Simulation summary

We ran r²SCAN+rVV10 on Sb3Se4 [C2/m] and found that its enthalpy of formation is -0.18 eV per atom.
We ran r2SCAN meta-GGA on Li7Ag24 [P4/mmm] (nonmagnetic calculation) and found that its enthalpy of formation is -0.08 eV per atom.
When LaCuO3 [Pnma] is calculated with r²SCAN+U, the enthalpy of formation is -2.27 eV per atom.
We ran r²SCAN+rVV10 on Cu2GaAlO4 [P-3m1] and found that its enthalpy of formation is -1.93 eV per atom.
We ran r²SCAN+rVV10 on TiTe3 [P21/m] and found that its enthalpy of formation is -0.58 eV per atom.
We ran r2SCAN meta-GGA on Ti(CO3)2 [Pa-3] and found that its enthalpy of formation is -1.98 eV per atom.
When Co4Rh [I4/m] is calculated with r2SCAN meta-GGA, the enthalpy of formation is -0.02 eV per atom.
We ran r2SCAN meta-GGA on CaZnGe [P63/mmc] and found that its enthalpy of formation is -0.62 eV per atom.
When LiScSb [P4/nmm] is calculated with r²SCAN+rVV10, the enthalpy of formation is -0.86 eV per atom.
When Hf2Ti2C3 [C2/m] is calculated with r2SCAN meta-GGA, the enthalpy of formation is -0.96 eV per atom.
When Nb2AlB6 [P6/mmm] is calculated with r2SCAN meta-GGA, the enthalpy of formation is -0.49 eV per atom.
When CuAl2Cr3S8 [R3m] is calculated with r2SCAN meta-GGA, the enthalpy of formation is -1.10 eV per atom.
When SrMnSbF [P4/nmm] is calculated with r2SCAN meta-GGA, the enthalpy of formation is -2.06 eV per atom.
When In2SnBr6 [R3] is calculated with r²SCAN+rVV10, the enthalpy of formation is -0.86 eV per atom.
We ran r2SCAN meta-GGA on Ru3Pt [P-6m2] and found that its enthalpy of formation is 0.00 eV per atom.
We ran r2SCAN meta-GGA on TbOBr [P4/nmm] and found that its enthalpy of formation is -3.27 eV per atom.
When CaRu4B4 [P42/n] is calculated with r2SCAN meta-GGA, the enthalpy of formation is -0.41 eV per atom.
When NaCu3Sb2 [C2/m] is calculated with r2SCAN meta-GGA, the enthalpy of formation is -0.12 eV per atom.
We ran r2SCAN meta-GGA on Mn5Al2Si [I4/mmm] and found that its enthalpy of formation is -0.27 eV per atom.
When ZrSnO3 [R-3] is calculated with r²SCAN+rVV10, the enthalpy of formation is -2.70 eV per atom.
When TiCrC2 [R-3m] is calculated with r2SCAN meta-GGA, the enthalpy of formation is -0.43 eV per atom.
We ran r2SCAN meta-GGA on Na6ZnO4 [P63mc] and found that its enthalpy of formation is -1.46 eV per atom.
We ran r²SCAN+U on Ba2ZnWO6 [Fm-3m] and found that its enthalpy of formation is -2.70 eV per atom.
We ran r2SCAN meta-GGA on CuAu8 [I4/mmm] and found that its enthalpy of formation is -0.01 eV per atom.
When K2Te2O5 [P21/c] is calculated with r2SCAN meta-GGA, the enthalpy of formation is -1.51 eV per atom.
When Mg2ZnSb2 [P3m1] is calculated with r2SCAN meta-GGA, the enthalpy of formation is -0.35 eV per atom.
When Sr4SnN4 [P-1] is calculated with r²SCAN+rVV10, the enthalpy of formation is -0.76 eV per atom.
When Sr3MnTiO7 [Cmcm] is calculated with r²SCAN+U, the enthalpy of formation is -3.05 eV per atom.
We ran r²SCAN+U on Ba5V5O14 [P-3m1] and found that its enthalpy of formation is -2.90 eV per atom.
When RhBiSb [P21/c] is calculated with r2SCAN meta-GGA, the enthalpy of formation is -0.37 eV per atom.
When Mo5Te2Se6 [Cmce] is calculated with r²SCAN+D4, the enthalpy of formation is -0.30 eV per atom.
When TaCd8Zn7Si16P32 [I-4] is calculated with r2SCAN meta-GGA, the enthalpy of formation is -0.29 eV per atom.